First-principles data

formula; system; functional; remark; mean bond distance from O in the top atomic layer to neighbouring host atoms [Å]; average O–host bond length for O in the second atomic layer [Å]; mean length of the O atom's bonds to the host (in the fourth atomic layer) [Å]; mean bond length ⟨d(O–host)⟩ for O at a site in the 6th atomic layer [Å]
clean GaN(10-10); neutral O atom on N's site, 1.32 nm² cell; r2SCAN+rVV10; the reference has a trapped carrier, so it depends on that one's depth; 1.90; 2.03; 2.02; 2.02